Compound & Symmetry & Theory & Result \\
\hline
AuBiBr₆ & P4₂/m, #84 & r2SCAN+rVV10 & E_f -0.4 eV/atom \\
MoMg₂O₄Br₂ & P4₂/mmc, #131 & DFT-PBE & density 1.61 g/cm^3; decomposition energy ΔEd (compound minus competing phases) 27 meV atom⁻¹; cohesive energy per atom 4.75 eV/atom \\
Rb2Li3GaO4 & Ibam & DFT (r2SCAN) & E_f -1.9 eV/atom \\
RbCrCl3 & Pm-3m & DFT (r2SCAN) & volume per atom 25 Å³/atom \\